Computed values

compound; case; theory; remark; result
hydroxylated α-Al2O3(0001) surface bearing 15.3 bridging OH per nm²; "reaction O-H* + InMe2(dmp) → O-InMe(dmp)* + CH4 (first ligand exchange; dmp = 3-dimethylaminopropyl), 1.37 nm² cell"; HSE06-D3(BJ)//r2SCAN+rVV10; -; "calculated energy gap of the unreacted thin slab including surface states 5.60 eV; pre-reaction HOMO level of the slab relative to E_vac -6.36 eV; slab ε_LUMO referenced to the vacuum level (before reaction) -0.76 eV; calculated gap between the highest occupied and lowest unoccupied levels of the reacted thin slab (surface states included, any gaseous product removed) 5.10 eV; post-reaction HOMO level of the slab relative to E_vac (any gaseous by-product removed) -5.93 eV; position of the reacted slab's lowest empty electronic state relative to E_vac after release of any product gas -0.83 eV"
α-quartz SiO2(0001) surface with 9.7 F atoms/nm²; etch step (*O)2SiF2 + H(g) → (*O)SiHF2 + *O• (H• breaking the Si-O back bond, from the Si side), 1.44 nm² cell; HSE06-D3(BJ)//r2SCAN+rVV10; one edge is a state of the slab's back; "calculated E_gap (thin slab, incl. surface states, before reaction) 7.75 eV; E_HOMO (slab, before reaction, vs. vacuum) -10.33 eV; position of the slab's lowest empty level prior to reaction, with the vacuum level set to zero -2.58 eV; calculated band gap of the thin slab at the transition state, including surface states 1.58 eV; calculated thin-slab band gap including surface states with the products adsorbed 3.52 eV"
β-Si3N4(0001) with 6.0 NH2 and 6.0 NH per nm²; "reaction N-Zr(C5H5)(NH2)2* + NH3 → N-Zr(NH2)3* + CpH (co-reactant's ligand exchange; following N-H* + ZrCp(NMe2)3 → N-Zr(C5H5)(NMe2)2* + HNMe2 and then N-Zr(C5H5)(NMe2)2* + NH3 → N-Zr(C5H5)(NH2)(NMe2)* + HNMe2 and then N-Zr(C5H5)(NH2)(NMe2)* + NH3 → N-Zr(C5H5)(NH2)2* + HNMe2; the grafted Zr is bonded to one NH of the surface), 1.50 nm² cell"; HSE06-D3(BJ)//r2SCAN+rVV10; -; "calculated energy gap of the unreacted thin slab including surface states 4.11 eV; pre-reaction HOMO level of the slab relative to E_vac -4.96 eV; slab ε_LUMO referenced to the vacuum level (before reaction) -0.86 eV; calculated thin-slab band gap including surface states at the transition state 3.71 eV; calculated gap between the highest occupied and lowest unoccupied levels of the reacted thin slab (surface states included, any gaseous product removed) 4.08 eV; post-reaction HOMO level of the slab relative to E_vac (any gaseous by-product removed) -4.99 eV"